Simulation summary

optB88-vdW predicts that a neutral copper-on-indium antisite (site 3 of 3) in Cu1 In5 Pd6 (C2/m) (24-atom cell, from the pure elements) (remark: doubtful: it includes the strain energy of another functional's geometry) has a formation enthalpy of 0.05 eV.
r2SCAN meta-GGA predicts that a substitutional tungsten impurity at the molybdenum site (site 2 of 2) in β-MgMoO₄ (1 in 4) has a ΔE_sub of -0.69 eV.
r2SCAN meta-GGA gives a (0001) film of Ir3Rh (about 11 Å thick) a calculated E_gap of 0.00 eV.
r2SCAN+SOC predicts that Nb3Ru4Al (P4/mmm) (remark: doubtful: it includes the strain energy of another functional's geometry) has a ΔE_f of -0.44 eV atom⁻¹.
r2SCAN meta-GGA predicts that a neutral strontium-on-yttrium antisite (site 3 of 3) in In4 Sr1 Y3 (P4/mmm) (32-atom cell, from the pure elements) has a formation enthalpy of 0.47 eV.
r2SCAN meta-GGA predicts that the (10-11) surface of Al1 Mo2 (P-3m1) (4.4 Å film) has a calculated E_gap of 0.00 eV.
HSE03 gives rocksalt TaC (Fm-3m) a mean density of states in a window of roughly ±0.4 eV centred on E_F of 0.268 states/eV per atom.
HSE06 hybrid DFT predicts that a substitutional molybdenum impurity at the niobium site in K1 Nb1 O3 (P4mm) (1 in 6) (remark: doubtful: it includes the strain energy of another functional's geometry) has a ΔE_sub of 3.84 eV.
r2SCAN+D3(BJ)-ATM predicts that Ti substituting for Sc in a sheet of ScI3 (1 in 8) has a ΔE_sub of 2.07 eV.
HISS predicts that the (001) surface of rocksalt ThN (10.2 Å film) has a mean density of states in a window of roughly ±0.2 eV centred on E_F of 0.354 states/eV per atom.
PET-OMat-S (machine-learned potential) predicts that Ni1 Ta1 V2 (Ama2) has a bulk modulus K of 184 GPa.
DFT-LDA predicts that Fe2 Mn1 Ni2 (R-3m) has a net spin moment of 1.78 μB per atom.
r2SCAN meta-GGA predicts that the (010) surface of Ge4 Ni1 Pt5 (Amm2) (3.5 Å film) has an IP of 5.03 eV.
r2SCAN meta-GGA predicts that the (10-10) surface of Pd4Cu3Ga2 (P-3m1) (10.9 Å film) has a mean nearest-neighbor separation of 2.492 Å, a film thickness (nucleus to nucleus) of 9.569 Å and a minimum nearest-neighbour distance of 2.377 Å.
DFT (PBEsol) predicts that a neutral nitrogen vacancy (site 4 of 7) in Al4 Ga4 N7 P1 (Cm) (32-atom cell, from the pure elements) has a formation enthalpy of 3.57 eV.
PET-OMAD-S (machine-learned potential) gives Bi1 Sb1 (R3m) a cell volume per atom of 32.3 Å3/atom.